Relaxed structures from a DFT study of the etch step *Au + *Br → AuBr(g) (the Au is an adatom, and takes Br from the terrace) on Au(111) with 0.9 Br per nm² on its terrace

They can include metastable forms and reference structures, such as a clean host or a free molecule. Learned potentials proposed many of the starting structures, and made any amorphous part.

A molecule (AuBr), relaxed in r2SCAN+rVV10:
2
AuBr
Au -0.976 0.501 -0.379
Br 0.976 -0.501 0.379
